(100) layered antiperovskite Na4OI2 surface, film thickness 6.9 Å by HISS => electron affinity 2.0 eV
AlBN2 (space group Pc), (010) surface, 11.3 Å film by r2SCAN+rVV10 => electron affinity 1.8 eV
(010) AlGaTe3 surface (space group Cc), film thickness 6.3 Å by HLE17 => electron affinity 5.3 eV
(10-10) hexagonal indium mononitride surface, film thickness 12.3 Å by DFT (PBEsol) => electron affinity 5.0 eV; vs measured: InN (P63mc): electron affinity 5.8 eV
(010) GaInPSb surface (space group Cm), film thickness 4.2 Å by DFT (PBEsol) => electron affinity 3.7 eV
scheelite-type YVO4 (space group I41/a), (101) surface, 13.7 Å film by HSE06 hybrid DFT => electron affinity 2.3 eV
(001) pyroxene-type iron metagermanate surface, film thickness 10.0 Å by r2SCAN meta-GGA => electron affinity 4.5 eV
(110) TiTl2Cl2Br4 surface (space group C2/m), film thickness 11.5 Å by HISS+SOC => electron affinity 4.5 eV
(11-20) ZnMgS2 surface (space group P3m1), film thickness 7.8 Å by PBEsol+D3 => electron affinity 3.4 eV
(100) SnGe2Si2 surface (space group C2/m), film thickness: 10.1 Å, termination: H by HSE03 => electron affinity 3.6 eV
(001) NaCl-type potassium bromide surface, film thickness 13.1 Å by WC => electron affinity 1.6 eV; vs measured: KBr (Fm-3m): electron affinity 0.5 eV (single crystal, from Ag vacuum threshold minus Ag contact barrier, internal photoemission threshold)
(10-10) wurtzite cadmium(II) selenide surface (space group P6_3mc), film thickness 14.9 Å by DFT (PBEsol) => electron affinity 4.7 eV; vs measured: CdSe (hexagonal, P63mc): electron affinity 4.95 eV
HfSnS3Se (space group Imm2), (110) surface, 5.2 Å film by r2SCAN meta-GGA => electron affinity 4.7 eV
CdZn2S3 (space group P31m), (10-10) surface, 17.5 Å film by HSE06 hybrid DFT => electron affinity 3.6 eV
BiGaO3 (space group P21/c), (001) surface, 11.3 Å film by DFT (PBEsol) => electron affinity 2.8 eV
(100) Al4InPSb4 surface (space group I-4), film thickness 9.6 Å by DFT (PBEsol) => electron affinity 4.3 eV
(010) Zn2Fr2Te3 surface (space group C2/m), film thickness 6.7 Å by mBEEF (remark: doubtful: the cell's symmetry or starting geometry may have kept it from a lower structure) => electron affinity 2.4 eV
Pt2MnSe6, point defect v_Se[0] (next to 1 Mn and 2 Pt) in a sheet, 27-atom supercell by DFT (PBEsol) (remark: doubtful) => electron affinity 5.0 eV
(100) In2STe2 surface (space group Imm2), film thickness 6.5 Å by r2SCAN+D4 => electron affinity 4.1 eV
PtZrHfSe6 (space group Cm), atomically thin sheet, number of layers: 2 by rVV10 => electron affinity 4.8 eV
Ba2NH (space group P-3m1), (11-20) surface, 9.6 Å film by SCAN => electron affinity 1.0 eV
Li2TlCl3 (space group Immm), (010) surface, 10.2 Å film by DFT-LDA => electron affinity 3.1 eV
(010) wolframite-type gallium orthoniobate surface, film thickness 11.1 Å by r2SCAN meta-GGA => electron affinity 4.5 eV
(100) O'3-sodium nickel dioxide surface (space group C2/m), film thickness 10.0 Å by r2SCAN meta-GGA => electron affinity 5.6 eV